Formula; Symmetry; System; Functional; Result
monoclinic ordered Ba0.5Sr0.5SbAs; Pm; -; r2SCAN+rVV10; "unscreened plasma energy of free electrons 2.77 eV; least unscreened plasma energy over polarisations 1.07 eV; lowest plasmon 12.39 eV; plasmonic quality −ε1/ε2 at 633 nm 0.21; sunlight absorbed by an opaque piece 54 %; daylight through a 10 nm film 39 %"
rhombohedral TlSnCl3; R-3; Mössbauer hyperfine parameters of 119Sn; r2SCAN+rVV10; "isomer shift against CaSnO3 or SnO2 (Sn) 3.69 mm/s; quadrupole splitting (Sn) 1.23 mm/s; field gradient Vzz (Sn) -14.9 ×10²¹ V/m²; field gradient's asymmetry (Sn) 0.00"
orthorhombic MnPt14Ga; Amm2; -; r2SCAN meta-GGA; volume 15.3 Å³/atom
monoclinic Ca3Pd4Al7; C2/m; -; r2SCAN meta-GGA; bulk modulus 88 GPa
K2BaNb2O7; I4/mmm; -; r2SCAN shifted to the HSE06 gap; "refractive index at long wavelengths 2.05; electronic permittivity 4.20; refractive index at 589 nm 2.11; birefringence at long wavelengths 0.040; birefringence at 589 nm 0.035; Abbe number 23"
monoclinic Li2PuF8; C2/m; -; r2SCAN meta-GGA; site moments (Pu) 1.98 μB
monoclinic Na3BiPu2Te6; C2/m; -; r2SCAN+rVV10; formation energy -1.12 eV/atom
trigonal LaGa(PO4)2; P-3; -; r2SCAN meta-GGA; "electrons per atom (filled shells, La 5d) 1.0; band centre from the valence band top (filled shells, La 5d) -2.64 eV; electrons per atom (filled shells, La 4f) 0.2; band centre from the valence band top (filled shells, La 4f) -1.53 eV; electrons per atom (filled shells, Ga 4s) 0.5; band centre from the valence band top (filled shells, Ga 4s) -7.53 eV"
monoclinic C10H18O6; P21/c; -; r2SCAN+rVV10; "shear modulus 10.0 GPa; Young's modulus 25.0 GPa; Poisson ratio 0.25; density 1.62 g/cm³; hydrostatic bulk modulus 16.2 GPa; universal anisotropy index 1.3"
V2MoMn3B4; Amm2; -; r2SCAN meta-GGA; "elastic constant (C11) 418 GPa; elastic constant (C12) 149 GPa; elastic constant (C13) 130 GPa; elastic constant (C22) 454 GPa; elastic constant (C23) 81.0 GPa; elastic constant (C33) 466 GPa"
orthorhombic Li3TcO4; Pmmn; -; r2SCAN shifted to the HSE06 gap; "refractive index at 589 nm (along a) 2.57; refractive index at 589 nm (along b) 2.04; refractive index at 589 nm (along c) 2.04"
tetragonal Ta2WCo9; P4/mmm; -; r2SCAN meta-GGA; "interband ε2 (0.5 eV) 22; interband ε2 (0.75 eV) 22; interband ε2 (1 eV) 27; interband ε2 (1.25 eV) 34; interband ε2 (1.5 eV) 40; interband ε2 (2 eV) 47"
hexagonal Hf6FeAl2; P-62m; -; r2SCAN meta-GGA; "shear modulus 64.6 GPa; Young's modulus 164 GPa; Poisson ratio 0.27; density 11.2 g/cm³; hydrostatic bulk modulus 117 GPa; universal anisotropy index 0.11"
rhombohedral Mg2MnAl3S8; R-3m; -; r2SCAN meta-GGA; volume 19.0 Å³/atom
hexagonal Sc3Pd2In4; P-6; -; r2SCAN meta-GGA; "nearest neighbours (Pd–In) 2.72 Å; nearest neighbours (Sc–Pd) 2.83 Å; nearest neighbours (In–In) 2.87 Å"
monoclinic CsSb2O4(PO4); C2/m; -; r2SCAN meta-GGA; distance to the next valence band 0.00 eV